Calculated properties

With SevenNet-l3i5+D3(BJ) (machine-learned potential), we obtain for AlB5As6 in P-6m2 a volume of 18.7 Å³/atom.